Calculated properties

Compound & Case & Method & Remark & Result \\
\hline
amorphous In-Ga-Zn-O (In:Ga:Zn = 4:1:1) & nearest metal to an H on metal at interstitial H (charge -1) & HSE06 ΔSCF on r2SCAN geometries & not checked against measurements; a learned potential made the glass; without the cell's charged background, about 0.2 eV higher per unit of positive charge; some sites include a lasting rearrangement of the glass; most sites probably have a lower form & site-averaged Zn 2p CLS (10 Zn sites, site BE minus mean Zn BE in the defect-free film) 0.01 eV; lowest shift in Zn 2p core-electron binding energy (ΔCEBE) among 10 zinc sites, measured from the zinc mean in the defect-free film -0.28 eV; Zn 2p core-level binding energy shift relative to the Zn average in the defect-free film (maximum over 10 sites where the atom is Zn) 0.35 eV; mean Zn 2p binding-energy shift of the 7 sites coordinated by 3 O and 1 H, referenced to the mean for Zn in the defect-free film -0.07 eV; mean Zn 2p binding-energy shift of the 3 sites coordinated by 4 O and 1 H, referenced to the mean for Zn in the defect-free film 0.17 eV \\
amorphous In-Ga-Zn-O (In:Ga:Zn = 2:1:3) & Zn atom (with a share of the trapped electrons; neighbours O at 2.01, 2.05 and 2.17 Å; nearest metal In at 2.77 Å; 4.71 Å from the defect) at interstitial H (charge -1; as a hydroxyl; nearest metals Zn at 2.2 Å, In at 2.4 Å, In at 2.6 Å, Zn at 2.7 Å and Zn at 2.8 Å) & r2SCAN ΔSCF & not checked against measurements; a learned potential made the glass; it may ionize in a larger cell; metals trap two of the electrons, and in HSE06 such forms are almost never as stable as charge +1; without the cell's charged background, about 0.2 eV higher per unit of positive charge & core-electron binding energy shift ΔCEBE of Zn 2p from the Zn mean in the defect-free film -0.33 eV \\
amorphous Ga-Zn oxide (Ga:Zn = 1:1) & metal atom (of those within 4 Å) whose 1s level changes most at interstitial H (charge +1) & r2SCAN ΔSCF & not checked against measurements; a learned potential made the glass; without the cell's charged background, about 0.2 eV higher per unit of positive charge; some sites include a lasting rearrangement of the glass & lowest shift in Zn 2p core-electron binding energy (ΔCEBE) among 14 zinc sites, measured from the zinc mean in the defect-free film -0.18 eV; Zn 2p core-level binding energy shift relative to the Zn average in the defect-free film (maximum over 14 sites where the atom is Zn) 0.92 eV \\
a-InGaZnO4 model prepared by cooling at 3 K/ps & Zn atom (neighbours O at 1.91, 1.97 and 2.05 Å; H at 1.87 Å; nearest metal Zn at 3.12 Å; 1.87 Å from the defect) at an O vacancy holding one H (charge +1; as H on metal; the missing O was bonded to 2 In and 2 Zn; nearest metals Zn at 1.9 Å, In at 2.0 Å, Zn at 2.3 Å, In at 2.4 Å and Ga at 3.4 Å) & HSE06 ΔSCF on r2SCAN geometries & not checked against measurements; a learned potential made the glass; without the cell's charged background, about 0.2 eV higher per unit of positive charge & core-electron binding energy shift ΔCEBE of Zn 2p from the Zn mean in the defect-free film 0.33 eV \\
non-crystalline In-Zn oxide of metal composition In:Zn = 1:1 & nearest metal to an H on metal at an O vacancy holding one H (charge +1) & HSE06 ΔSCF on r2SCAN geometries & not checked against measurements; a learned potential made the glass; without the cell's charged background, about 0.2 eV higher per unit of positive charge; some sites aren't minima in HSE06; some sites include a lasting rearrangement of the glass & site-averaged Zn 2p CLS (14 Zn sites, site BE minus mean Zn BE in the defect-free film) 0.36 eV; lowest shift in Zn 2p core-electron binding energy (ΔCEBE) among 14 zinc sites, measured from the zinc mean in the defect-free film 0.12 eV; Zn 2p core-level binding energy shift relative to the Zn average in the defect-free film (maximum over 14 sites where the atom is Zn) 1.05 eV \\
amorphous In-Ga-Zn-O (In:Ga:Zn = 1:2:1) & Zn atom (neighbours O at 1.93, 1.95 and 1.96 Å; H at 1.68 Å; nearest metal Ga at 3.05 Å; 1.68 Å from the defect) at an O vacancy holding one H (charge -1; as H on metal; the missing O was bonded to 2 In, 1 Ga and 1 Zn; nearest metals Zn at 1.9 Å, In at 2.3 Å, In at 2.3 Å, Ga at 2.5 Å and In at 3.4 Å) & HSE06 ΔSCF on r2SCAN geometries & not checked against measurements; a learned potential made the glass; it may ionize in a larger cell; metals trap two of the electrons, and in HSE06 such forms are almost never as stable as charge +1; without the cell's charged background, about 0.2 eV higher per unit of positive charge & core-electron binding energy shift ΔCEBE of Zn 2p from the Zn mean in the defect-free film -0.06 eV \\
non-crystalline In-Zn oxide of metal composition In:Zn = 1:3 & Zn atom (neighbours O at 1.93, 1.99 and 1.99 Å; H at 1.66 Å; nearest metal Zn at 2.82 Å; 1.66 Å from the defect) at an O vacancy holding one H (charge -1; as H on metal; the missing O was bonded to 1 In and 3 Zn; nearest metals In at 1.5 Å, Zn at 1.8 Å, Zn at 1.9 Å, Zn at 2.2 Å and In at 3.3 Å) & LAK ΔSCF on r2SCAN geometries & not checked against measurements; a learned potential made the glass; it may ionize in a larger cell; metals trap two of the electrons, and in HSE06 such forms are almost never as stable as charge +1; without the cell's charged background, about 0.2 eV higher per unit of positive charge & core-electron binding energy shift ΔCEBE of Zn 2p from the Zn mean in the defect-free film 0.03 eV \\
amorphous In-Zn oxide (In:Zn = 1:5) & metal with a share of the trapped electrons at interstitial H (charge -1; with two electrons trapped on metals) & HSE06 ΔSCF on r2SCAN geometries & not checked against measurements; a learned potential made the glass; without the cell's charged background, about 0.2 eV higher per unit of positive charge; most sites may ionize in a larger cell; some sites include a lasting rearrangement of the glass; most sites are probably less stable than at charge +1 & site-averaged Zn 2p CLS (30 Zn sites, site BE minus mean Zn BE in the defect-free film) -0.05 eV; lowest shift in Zn 2p core-electron binding energy (ΔCEBE) among 30 zinc sites, measured from the zinc mean in the defect-free film -0.62 eV; Zn 2p core-level binding energy shift relative to the Zn average in the defect-free film (maximum over 30 sites where the atom is Zn) 0.73 eV; mean Zn 2p core-level binding-energy shift over the 6 sites bonded to 2 O (relative to the Zn mean in the defect-free film) 0.35 eV; mean Zn 2p core-level binding-energy shift over the 24 sites bonded to 3 O (relative to the Zn mean in the defect-free film) -0.15 eV \\
amorphous In-Ga-Zn-O (In:Ga:Zn = 5:1:6) & Zn atom (neighbours O at 1.93, 1.93 and 1.95 Å; H at 1.68 Å; nearest metal In at 3.15 Å; 1.68 Å from the defect) at interstitial H (charge -1; as H on metal; nearest metals Zn at 1.7 Å, In at 1.9 Å, Zn at 2.2 Å, Zn at 3.3 Å and In at 3.5 Å) & LAK ΔSCF on r2SCAN geometries & not checked against measurements; a learned potential made the glass; usually not the lowest form at this charge; without the cell's charged background, about 0.2 eV higher per unit of positive charge & core-electron binding energy shift ΔCEBE of Zn 2p from the Zn mean in the defect-free film -0.22 eV \\
amorphous Al2O3/amorphous InGa3Zn2O8 heterostructure & Zn atom (bonded to 3 O at 1.98 to 2.23 Å and 1 Ga at 2.56 Å; 1.5 Å from the defect's centre; 6.5 Å into the amorphous InGa3Zn2O8 from the interface) at an O vacancy (charge 0; 6.5 Å into the amorphous InGa3Zn2O8 from the interface) in a stack & HSE06 ΔSCF & atoms' shifts narrowly missed their lab check; one small model of the interface & XPS binding-energy shift of Zn 2p from the same atom's defect-free value -0.29 eV \\
non-crystalline Ga-Zn oxide of metal composition Ga:Zn = 1:2 & Zn atom (with a share of the trapped electrons; neighbours O at 1.92, 2.03 and 2.25 Å; nearest metal Ga at 2.37 Å; 2.36 Å from the defect) at interstitial H (charge -1; as a hydroxyl; nearest metals Zn at 2.3 Å, Zn at 2.4 Å, Zn at 2.4 Å, Zn at 2.7 Å and Ga at 2.9 Å) & HSE06 ΔSCF on r2SCAN geometries & not checked against measurements; a learned potential made the glass; it may ionize in a larger cell; metals trap two of the electrons, and in HSE06 such forms are almost never as stable as charge +1; includes a lasting rearrangement of the glass; without the cell's charged background, about 0.2 eV higher per unit of positive charge & core-electron binding energy shift ΔCEBE of Zn 2p from the Zn mean in the defect-free film -0.27 eV \\
amorphous Al2O3/amorphous In3GaZn2O8 heterostructure & Zn atom (bonded to 4 O at 1.91 to 2.05 Å; 1.7 Å from the defect's centre; 5.2 Å into the amorphous In3GaZn2O8 from the interface) at an O vacancy (charge +2; 5.2 Å into the amorphous In3GaZn2O8 from the interface) in a stack & PBEsol ΔSCF on HSE06 geometries & atoms' shifts narrowly missed their lab check; one small model of the interface; includes a wider rearrangement of the stack & XPS binding-energy shift of Zn 2p from the same atom's defect-free value 0.51 eV; Zn 2p binding-energy shift excluding final-state screening, vs. the same atom with no defect 0.55 eV; final-state term of ΔEB(Zn 2p) relative to the same atom in the defect-free model -0.04 eV \\